Calculated properties

With HSE06 with spin-orbit coupling where it matters, we obtain for LiBeSb (space group R3m) an average electron effective mass of 0.42 mₑ.
With a fit to the RPA's screening (on r2SCAN's bands), we obtain for Mg4HfN4 (space group P-1) an inverse screening length μ of 1.32 Å⁻¹.